Compound & Symmetry & Functional & Energy above the convex hull [meV per atom] \\
\hline
Mo₂MgCuBa₂F₁₄ & No. 15 & r2SCAN+U & 38 \\